The reaction O-Co(C5H5)* + NH3 → O-Co(NH2)* + CpH (co-reactant's ligand exchange; following O-H* + CoCp2 → O-Co(C5H5)* + CpH; the grafted Co is bonded to one O and one OH of the surface) on α-cristobalite SiO2(101) with 4.9 single Si-OH groups per nm² (1.63 nm² cell) was studied in r2SCAN+rVV10 (remark: its electronic state is in doubt; the reference surface isn't in its lowest form), where its zero-point correction to the transition-state energy (relative to the separated reactants) equals 0.07 eV, its zero-point correction to the adsorption energy before reaction equals 0.16 eV and its zero-point correction to the reaction energy (from the separated reactants to the separated products) equals -0.03 eV.

The reaction Si-C + HCl → Si-Cl + H-C of one molecule with one Si-C bond in amorphous Si-O-C network in which 9% of the atoms are C and none are H (model stoichiometry Si42C10O64) (at one 1.88 Å bond picked for a low product, with the attacked Si bonded to 3 O and 1 C, and the leaving C to 4 Si at angles of 108°, 110° and 128° to the bond) was studied in r2SCAN+rVV10 (remark: the glass is a bond-switching model; other bonds change too; the highest of 2 saddles), where its zero-point correction to the transition-state energy (relative to the free gas and the empty glass) equals -0.02 eV.